## bare tungsten(110), MoO2Cl2 adsorbed on a full inhibitor layer of acetic acid (bound by AcOH → C2H3O2* + ½ H2; 7.4 per nm²), less one molecule per cell,, 1.48 nm² cell
optB88-vdW//r²SCAN+rVV10 results
remark: not checked against measurements; the inhibitors move aside, over an unknown barrier
molecular adsorption energy (negative if bound): -1.19 eV

## dissociation of ZrOBr$_2$ into ZrOBr and Br in the gas phase
r²SCAN-D4//ωB97X-D3(BJ) results
remark: not checked against measurements
bond dissociation energy at 0 K: 4.40 eV